Simulation summary

At the GAM level, SnAt2 [P63mc] shows a directionally averaged hole effective mass (harmonic mean) of 0.479 m₀.
According to MACE-MPA-0+D3(BJ) (machine-learned potential), InAl5As4P2 [P3m1] (at a pressure of 4 GPa) has a volume per atom of 21.9 Å3/atom.
According to r2SCAN, BaRhO6I [P312] (remark: doubtful: two programs disagree under PBEsol) has a calculated electronic band gap of 2.07 eV.
According to r2SCAN, Mg6SnO8 [Fm-3m] ((001)-plane biaxial strain: +1.5%) (remark: doubtful) has a directionally averaged hole effective mass (harmonic mean) of 1.552 m₀.
According to GW (G0W0 from HSE06), InAlO3 [R3c] has a calculated min. direct gap of 4.813 eV.
At the SCAN level, Be4RuGe [F-43m] shows a volume per atom of 9.5 Å3/atom.
According to PBEsol+DMFT, MnCuZn6 [P4/mmm] ((001)-plane biaxial strain: +3%) has a largest paramagnetic-state d-shell local moment at long times of 2.646 μB and a max. d-shell μ_inst of 2.942 μB.
At the PBEsol level, MnFePd2 [I4/mmm] (remark: not the ground state; doubtful: it relaxed to a cell whose proportions differ from the given one's by over 8%) shows a density of states within about 0.2 eV of the Fermi energy of 0.933 states/eV per atom, a mean carrier speed at the Fermi energy of 2.979 10⁵ m/s, a spin polarization near the Fermi level of -64.61 %, a G_Hill of 67.14 GPa, a polycrystalline Young's modulus (Hill) of 177.7 GPa and a stiffness matrix element C11 of 217.8 GPa.
At the r2SCAN level, HfPd6Al [Cmmm] (P4/mmm order) shows a density of states within about 0.4 eV of the Fermi energy of 0.415 states/eV per atom.
At the LDA level, PtTe2 [P-3m1] shows a density of states within about 0.2 eV of the Fermi energy of 0.441 states/eV per atom and a mean carrier speed at the Fermi energy of 5.438 10⁵ m/s.
At the r2SCAN level, La2Pt8NiPd [P6/mmm] shows a volume per atom of 18.2 Å3/atom.
According to WC, Ti2Si2CrC5 [P3m1] has a highest spin magnetic moment among all atomic sites of 1.831 μB.
According to r2SCAN, AgCuZn4 [C2/m] (-4.5% biaxial strain in (100), no Poisson relaxation) has a calculated electronic band gap of 0.00 eV.
According to PET-OMat-S (machine-learned potential), Cs4Li3AgTi2Te8 [C2] ((001)-plane biaxial strain: -2%) has a strain energy of 2.566 meV atom⁻¹ and an average in-plane normal stress (+ tensile, − compressive) of -0.549 GPa.
According to LDA, LiC2N3 [Cmcm] (remark: doubtful) has a m_e* of 1.06 m₀.
At the MGGAC level, MoWPt4 [C2/m] ((100)-plane biaxial strain: +1.6%) shows a density of states within about 0.2 eV of the Fermi energy of 0.565 states/eV per atom.